{"formula": "homogeneous gas-phase protolytic reaction between TiBr4 and HCl producing TiBr3Cl and HBr", "xc": "r2SCAN-D4//ωB97X-D3(BJ)", "remark": "the same calculation in ωB97M-V missed its lab check on activation energies", "activation enthalpy at 298 K (from separated reactants, singlet path) [kJ/mol]": 39.7}
{"formula": "gas-phase reaction AsEt3 + NH3 → AsEt2(NH2) + C2H6", "xc": "CCSD(T)//PBE0-D3(BJ)", "remark": "not checked against measurements; the barrier from the reactants' complex may be much higher", "activation enthalpy at 298 K (one step, from separated reactants) [kJ/mol]": 266.6}
{"formula": "gas-phase reaction CH3N(CH3)CH2CH2NCH2 → HN(CH3)2 + CH2CHNCH2", "xc": "r2SCAN-D4//PBE0-D3(BJ)", "remark": "the same calculation in ωB97M-V missed its lab check on main-group barriers", "activation enthalpy at 298 K (one step) [kJ/mol]": 203.0}
{"formula": "the gas-phase insertion SiH(N(CH3)2)3 + SiH2 → CH3N(CH3)Si(N(CH3)2)(SiH3)N(CH3)CH3", "xc": "ωB97M-V//ωB97X-D3(BJ)", "remark": "this method missed its lab check on activation energies", "activation enthalpy at 298 K (from separated reactants, singlet path) [kJ/mol]": -67.5}
{"formula": "gas-phase reaction SiF(CH3)3 → Si(CH2)(CH3)2 + HF", "xc": "optB88-vdW//PBE0-D3(BJ)", "remark": "the same calculation in ωB97M-V missed its lab check on main-group barriers; the saddle lies below the separated products", "activation enthalpy at 298 K (one step) [kJ/mol]": 318.9}
{"formula": "addition channel of the gas-phase MoO2Cl2 + SiH4 reaction leading to MoH(O)(SiH3O)Cl2", "xc": "r2SCAN-D4//ωB97X-D3(BJ)", "remark": "not checked against measurements", "activation enthalpy at 298 K (from separated reactants, singlet path) [kJ/mol]": 78.2}
{"formula": "oxidative addition Ni(PF3)3(g) + NH3(g) → NiH(NH2)(PF3)3(g)", "xc": "PW6B95-D3(BJ)//ωB97X-D3(BJ)", "remark": "the same calculation in ωB97M-V missed its lab check on activation energies", "activation enthalpy at 298 K (from separated reactants, triplet path) [kJ/mol]": 257.8}
{"formula": "gas-phase reaction AlH3 → AlH + H2", "xc": "ωB97M-V//PBE0-D3(BJ)", "remark": "this method missed its lab check on main-group barriers", "activation enthalpy at 298 K (one step) [kJ/mol]": 269.9}
{"formula": "the gas-phase oxidative addition MoCp2 + H2O → MoHCp2(OH)", "xc": "PBE0-D3(BJ)//ωB97X-D3(BJ)", "remark": "the same calculation in ωB97M-V missed its lab check on activation energies", "activation enthalpy at 298 K (from separated reactants, singlet path) [kJ/mol]": 50.2}
{"formula": "the gas-phase reaction HfCpCl3 + HOSiH2OSiH2OH → Hf(OSiH2OSiH2OH)CpCl2 + HCl", "case": "second reactant: a molecular model of a pair of neighbouring silanols; surface modeled: silica", "xc": "PW6B95-D3(BJ)//ωB97X-D3(BJ)", "remark": "not checked against measurements; the saddle lies below the separated products; a proton relay through the neighboring OH wasn't searched, and can be far lower; another of the model's groups binds in the highest saddle, which may lie too low", "activation enthalpy at 298 K (from separated reactants, singlet path) [kJ/mol]": -43.6}
{"formula": "gas-phase reaction Sn(OMe)4 + H2O → Sn(OH)(OMe)3 + MeOH", "xc": "ωB97M-V//PBE0-D3(BJ)", "remark": "not checked against measurements; the saddle lies below the separated products; the reactants first form a complex; the barrier from the reactants' complex may be much higher", "activation enthalpy at 298 K (one step, from separated reactants) [kJ/mol]": -16.4, "Gibbs energy of activation at 298 K and 1 bar (one step, from separated reactants) [kJ/mol]": 32, "Gibbs energy of activation at 500 K and 1 bar (one step, from separated reactants) [kJ/mol]": 64, "Gibbs energy of activation at 700 K and 1 bar (one step, from separated reactants) [kJ/mol]": 95}
{"formula": "gas-phase reaction HMe-amd → CH3NC(CH3)NCH2 + H2", "case": "HMe-amd: N,N'-dimethylacetamidine", "xc": "ωB97M(2)//PBE0-D3(BJ)", "remark": "the same calculation in ωB97M-V missed its lab check on main-group barriers", "activation enthalpy at 298 K (one step) [kJ/mol]": 318.5}
{"formula": "the gas-phase reaction Co(Me-amd)2 → Co(Me-amd)(CH3) + CH3NCNCH3", "case": "Me-amd: N,N'-dimethylacetamidinate", "xc": "ωB97M(2)//PBE0-D3(BJ)", "remark": "the same calculation in ωB97M-V missed its lab check on main-group barriers; the saddle lies below the separated products; a ground state's spin is unsure; a bond opens before this saddle, over an unknown barrier", "activation enthalpy at 298 K (one step) [kJ/mol]": 236.6}
{"formula": "gas-phase protolysis Ir(MeCp)(chd) + HI → Ir(chd)I + MeCpH", "case": "MeCpH: 1-methylcyclopentadiene, chd: 1,3-cyclohexadiene", "xc": "PBE0-D3(BJ)//ωB97X-D3(BJ)", "remark": "the same calculation in ωB97M-V missed its lab check on activation energies; the saddle lies below the separated products", "activation enthalpy at 298 K (from separated reactants, singlet path) [kJ/mol]": 67.6}
{"formula": "gas-phase reaction Co(MeCp)2 + H2 → Co(MeCp)H + MeCpH", "xc": "CCSD(T)//PBE0-D3(BJ)", "remark": "not checked against measurements; the saddle lies below the separated products; a ground state's spin is unsure; a large T1 diagnostic; the products need a change of spin; oxidative addition wasn't searched", "activation enthalpy at 298 K (one step, from separated reactants) [kJ/mol]": 162.5}
{"formula": "the gas-phase silylation MoO2Br2 + SiHCl3 → MoO2(SiCl3)Br + HBr", "xc": "PBE0-D3(BJ)//ωB97X-D3(BJ)", "remark": "not checked against measurements", "activation enthalpy at 298 K (from separated reactants, singlet path) [kJ/mol]": 155.0}
{"formula": "gas-phase insertion reaction of SiCl2 with BCl3 giving BCl2SiCl3", "xc": "CCSD(T)//ωB97X-D3(BJ)", "remark": "the same calculation in ωB97M-V missed its lab check on activation energies", "activation enthalpy at 298 K (from separated reactants, singlet path) [kJ/mol]": 9.2}
{"formula": "gas-phase reaction MoO(OtBu)4 → MoO(OH)(OtBu)3 + Me2C=CH2", "xc": "r2SCAN-D4//PBE0-D3(BJ)", "remark": "not checked against measurements", "activation enthalpy at 298 K (one step) [kJ/mol]": 165.1}
{"formula": "gas-phase reaction Ru(EtCp)(dmpd) + SiH(NH2)3 → RuH(dmpd) + Si(NH2)3(cyclo[C(CH2CH3)CHCHCHCH])", "case": "second reactant: a molecular model of a hydride on nitride; surface modeled: silicon nitride; dmpd: 2,4-dimethylpentadienyl", "xc": "r2SCAN-D4//ωB97X-D3(BJ)", "remark": "not checked against measurements; the saddle lies below the separated products; another of the model's groups binds in the highest saddle, which may lie too low", "activation enthalpy at 298 K (from separated reactants, singlet path) [kJ/mol]": 159.7}
{"formula": "gas-phase reaction Hf(NEt2)(OMe)3 → Hf(NHEt)(OMe)3 + C2H4", "xc": "r2SCAN-D4//PBE0-D3(BJ)", "remark": "not checked against measurements", "activation enthalpy at 298 K (one step) [kJ/mol]": 264.0}
{"formula": "gas-phase reaction BMe2(NMe2) → BHMe2 + MeN=CH2", "xc": "ωB97M(2)//PBE0-D3(BJ)", "remark": "not checked against measurements", "activation enthalpy at 298 K (one step) [kJ/mol]": 248.7}
{"formula": "gas-phase reaction BH2(OMe) → BH3 + HCHO", "xc": "CCSD(T)//ωB97M-V", "remark": "not checked against measurements", "activation enthalpy at 298 K (one step) [kJ/mol]": 238.6}
{"formula": "gas-phase reaction SnMe3(iBu) → SnHMe3 + Me2C=CH2", "xc": "ωB97M-V//PBE0-D3(BJ)", "remark": "not checked against measurements", "activation enthalpy at 298 K (one step) [kJ/mol]": 295.5, "Gibbs energy of activation at 298 K and 1 bar (one step) [kJ/mol]": 299, "Gibbs energy of activation at 500 K and 1 bar (one step) [kJ/mol]": 300, "Gibbs energy of activation at 700 K and 1 bar (one step) [kJ/mol]": 301}
{"formula": "gas-phase reaction Al(CH3CH(CH3)O)(CH3)2 + SiH3OH → Al(CH3CH(CH3)O)(OSiH3)(CH3) + CH4", "case": "second reactant: a molecular model of a lone silanol, in its smallest model; surface modeled: silica", "xc": "ωB97M-V//ωB97X-D3(BJ)", "remark": "not checked against measurements", "activation enthalpy at 298 K (from separated reactants, singlet path) [kJ/mol]": -18.7}